Calculations on gaseous P4⁻ (doublet, anion of: tetraphosphorus) with ωB97X-D3(BJ) yield a lowest net atomic charge on P from Hirshfeld population analysis of -0.32 e, a maximum Hirshfeld partial charge among the P atoms of -0.18 e, a lowest integrated spin density on a single P atom (Hirshfeld partitioning) of 0.03 and a highest Hirshfeld-partitioned spin population at a single P center of 0.47.